Calculated properties

PBEsol on r2SCAN geometries predicts that the model's only Ti atom bonded to five N in the electrode in a stack of metal-insulator-metal stack (amorphous Ta2O5, TiN(001) electrodes) (remark: atoms' shifts narrowly missed their lab check; one small model of the interface) has an initial-state core-level binding-energy shift (CLS) of Ti 2p relative to the mean for the electrode's interior sites of 0.04 eV.